DFT results

We ran r²SCAN on a neutral Rb interstitial in RbKTiCl6 (F-43m) (36-atom cell, from the pure elements) (remark: doubtful: it includes the strain energy of another functional's geometry) and found that its formation enthalpy is -1.0 eV.
We ran PET-MAD-S 1.6 (machine-learned potential) on a neutral As-on-Al antisite defect (As_Al) (site 1 of 4) in ordered Ga₀.₅Al₀.₅As₀.₃₇₅Sb₀.₆₂₅ (P1) (relative to the pure elements, supercell of 32 atoms) and found that its formation enthalpy is 1.7 eV.
When a neutral O vacancy (V_O) in zinc-blende ZnO (O-rich case, periodic cell with 32 atoms) is calculated with PBE, the formation enthalpy is 3.7 eV.
We ran r²SCAN on a neutral O interstitial in AlSc4N5 (R-3m) (40-atom cell, from the pure elements) and found that its formation enthalpy is 0.8 eV.